Calculated properties

When Al substituting for W adjacent to V_S in free-standing monolayer 2H-WS2 is calculated with rev-vdW-DF2 (remark: a lower bound, as the guest's own compounds aren't counted; not checked against measurements), the formation energy of the neutral defect under W-rich conditions, with μ_Al referenced to fcc Al is 3.61 eV and the formation energy of the neutral defect under S-rich conditions, with μ_Al referenced to fcc Al is 2.37 eV.